W(001)/Hf0.5Zr0.5O2 (orthorhombic)/W(001) + 6.0 O/nm², model's 5 W atoms bonded to six W and two O in the electrode in a stack by PBEsol on r2SCAN geometries (remark: atoms' shifts narrowly missed their lab check; one small model of the interface; the stack has a lower, rebuilt form) => mean ΔE_B(W 4f) (initial state, relative to the electrode-interior mean) 0.60 eV, minimum W 4f initial-state CLS with respect to the average line position in the electrode interior 0.45 eV, highest W 4f binding energy shift in the initial-state approximation, relative to the average binding energy in the electrode interior 0.77 eV
W(110)/a-SiO2/W(110) (+1.8 O/nm²), model's 8 W atoms bonded to ten W and one O in the electrode in a stack by PBEsol on r2SCAN geometries (remark: atoms' shifts narrowly missed their lab check; one small model of the interface; the stack has a lower, rebuilt form) => mean ΔE_B(W 4f) (initial state, relative to the electrode-interior mean) 0.17 eV, minimum W 4f initial-state CLS with respect to the average line position in the electrode interior -0.07 eV, highest W 4f binding energy shift in the initial-state approximation, relative to the average binding energy in the electrode interior 0.48 eV
m-HfO2(010) between two W(110) contacts (5.6 extra O/nm²), model's 45 W atoms bonded to 14 W in the electrode in a stack by PBEsol on r2SCAN geometries (remark: atoms' shifts narrowly missed their lab check; one small model of the interface) => mean ΔE_B(W 4f) (initial state, relative to the electrode-interior mean) -0.02 eV, minimum W 4f initial-state CLS with respect to the average line position in the electrode interior -0.13 eV, highest W 4f binding energy shift in the initial-state approximation, relative to the average binding energy in the electrode interior 0.06 eV